- aluminum antimonide [F-43m, cubic], magnesium replacing aluminum at the intrinsic stacking fault on the (111) plane, charge -1, relative to its site in the bulk on the polar fault's lower-energy side: r2SCAN (VASP) (remark: not checked against measurements; uncertain by about 0.005 eV from the potential step across the fault) site energy at 0.5 Å from the fault center toward the cation face (hexagonal stacking) -0.024 eV, site energy at 3.1 Å from the fault center toward the anion face (hexagonal stacking) -0.017 eV, segregation energy in a cubic-stacked layer 4.0 Å from the fault centre towards the cation face -0.004 eV, segregation energy in a cubic-stacked layer 11.2 Å from the fault centre towards the cation face 0.006 eV
- InP [F-43m], N on P's site at the coherent twin boundary on (111), a rotation twin, charge 0, relative to its site in the bulk: r2SCAN (VASP) (remark: not checked against measurements) site energy at 1.3 Å from the fault center toward the cation face (hexagonal stacking) -0.010 eV, site energy at 2.1 Å from the fault center toward the anion face (cubic stacking) 0.008 eV, segregation energy in a cubic-stacked layer 4.7 Å from the fault centre towards the cation face 0.002 eV, site energy at 5.6 Å from the fault center toward the anion face (cubic stacking) 0.000 eV
- gold [Fm-3m, cubic], calcium replacing gold at the intrinsic stacking fault on the (111) plane, relative to its site in the bulk: RPBE on rescaled r2SCAN geometries (VASP) (remark: not checked against measurements) E_site at d = 1.2 Å from the fault center (hexagonal layer) -0.043 eV, E_seg (cubic stacking, 3.6 Å from the fault midplane) -0.025 eV
- gallium antimonide [F-43m, cubic], magnesium on a gallium site at an antiphase domain boundary lying on (110), charge -1, relative to its site in the bulk: PBEsol on rescaled r2SCAN geometries (VASP) (remark: not checked against measurements) site energy at 1.0 Å from the fault center with 1 Ga and 3 Sb neighbors 0.393 eV, site energy at 3.3 Å from the fault center with 4 Sb neighbors -0.033 eV
- gallium phosphide [F-43m, cubic], Cu in an interstitial site at the intrinsic (111) stacking fault, charge +1, relative to its lowest site in the bulk on the polar fault's lower-energy side: HSE06 on r2SCAN geometries (VASP) (remark: not checked against measurements; uncertain by about 0.005 eV from the potential step across the fault) site energy at 0.3 Å from the fault center toward the anion face, next to 3 P and 3 Ga 0.112 eV, site energy E_site for a position adjacent to 4 P and offset 4.4 Å from the middle of the fault toward the anion-polar face -0.013 eV
- germanium [Fd-3m, cubic], lead replacing germanium at the intrinsic stacking fault on the (111) plane, charge 0, relative to its site in the bulk: PBEsol on rescaled r2SCAN geometries (VASP) (remark: not checked against measurements) E_site at d = 0.4 Å from the fault center (hexagonal layer) -0.047 eV, E_site at d = 2.9 Å from the fault center (hexagonal layer) -0.037 eV
- GaAs [F-43m], interstitial Cu at the extrinsic stacking fault on (111), charge +1, relative to its lowest site in the bulk on the polar fault's lower-energy side: PBEsol on rescaled r2SCAN geometries (VASP) (remark: not checked against measurements; uncertain by about 0.005 eV from the potential step across the fault) site energy at 1.8 Å from the fault center toward the anion face, next to 3 As and 3 Ga 0.000 eV
- silicon carbide [P6₃mc, hexagonal], one Ti atom in place of Si at a (4,4) stacking fault (quadruple Shockley type) on the (0001) plane, 4H polytype, Zhdanov numbers counted towards the Si face, charge 0, relative to its cubic site in the bulk: PBEsol on rescaled r2SCAN geometries (VASP) (remark: not checked against measurements) site energy at 0.9 Å from the fault center toward the anion face (hexagonal stacking) 0.082 eV, segregation energy in a cubic-stacked layer 1.6 Å from the fault centre towards the cation face 0.008 eV
- silicon [Fd-3m, cubic], oxygen replacing silicon at the intrinsic stacking fault on the (111) plane, charge 0, relative to its site in the bulk: PBEsol on rescaled r2SCAN geometries (VASP) (remark: not checked against measurements) E_site at d = 0.4 Å from the fault center (hexagonal layer) -0.048 eV, E_site at d = 2.8 Å from the fault center (hexagonal layer) 0.019 eV
- aluminum [Fm-3m, cubic], Mg_Al at the (111) CTB, relative to its site in the bulk: PBEsol on rescaled r2SCAN geometries (VASP) (remark: not checked against measurements) E_site at d = 0.0 Å from the fault center (hexagonal layer) 0.010 eV, E_seg (cubic stacking, 2.3 Å from the fault midplane) -0.029 eV
- InSb [F-43m], Ti on In's site at the intrinsic stacking fault on (111), charge +1, relative to its site in the bulk on the polar fault's lower-energy side: PBEsol on rescaled r2SCAN geometries (VASP) (remark: not checked against measurements; uncertain by about 0.005 eV from the potential step across the fault) site energy at 0.5 Å from the fault center toward the cation face (hexagonal stacking) -0.095 eV, site energy at 3.3 Å from the fault center toward the anion face (hexagonal stacking) -0.070 eV
- Ru [Fm-3m], interstitial C at the intrinsic stacking fault on (111), relative to its lowest site in the bulk: PBEsol on rescaled r2SCAN geometries (VASP) (remark: not checked against measurements) site energy at 2.3 Å from the fault center with 6 Ru neighbors 0.999 eV, site energy at 4.3 Å from the fault center with 6 Ru neighbors 0.094 eV
- Ag [Fm-3m], Pd on Ag's site at the intrinsic stacking fault on (111), relative to its site in the bulk: PBEsol on rescaled r2SCAN geometries (VASP) (remark: not checked against measurements) E_site at d = 1.2 Å from the fault center (hexagonal layer) 0.029 eV, E_seg (cubic stacking, 3.6 Å from the fault midplane) 0.010 eV, E_seg (cubic stacking, 5.9 Å from the fault midplane) 0.000 eV
- Pt [Fm-3m], solute Ag on the (111) surface, unreconstructed, with the B step (close-packed, with a triangular microfacet), on the vicinal (332) surface with terraces 12.8 Å wide, one Ag per 8.3 Å of step, relative to Ag in place of a top-layer Pt atom in the terrace's middle: r2SCAN+rVV10 on rescaled PBEsol geometries (remark: not checked against measurements) relative energy of the solute on a step-edge Pt lattice site -0.27 eV, E_site (solute replacing top-layer Pt at the step foot) 0.20 eV, site energy as a step-attached adatom (extra Pt atom referenced to the bulk) -0.19 eV, energy of the terrace adatom site, with the extra Pt atom at its bulk chemical potential 0.32 eV
- nickel [Fm-3m, cubic], Cd impurity on the (100) surface, unreconstructed, with the step along [011], on the vicinal (9 -1 1) surface with terraces 11.0 Å wide, one Cd per 7.3 Å of step, relative to Cd in place of a top-layer Ni atom in the terrace's middle: RPBE on rescaled PBEsol geometries (remark: not checked against measurements) relative energy of the solute on a step-edge Ni lattice site -0.08 eV, E_site (solute replacing top-layer Ni at the step foot) 0.62 eV, site energy as a step-attached adatom (extra Ni atom referenced to the bulk) -0.15 eV, energy of the terrace adatom site, with the extra Ni atom at its bulk chemical potential 0.11 eV
- scandium trialuminide [Pm-3m, cubic], ruthenium on an aluminum site at an antiphase domain boundary lying on (111), with a shift of 1/2[1-10], relative to its site in the bulk: RPBE on rescaled r2SCAN geometries (VASP) (remark: not checked against measurements) site energy at 1.1 Å from the fault center with 8 Al and 4 Sc neighbors 0.128 eV, site energy at 1.1 Å from the fault center with 9 Al and 3 Sc neighbors -0.230 eV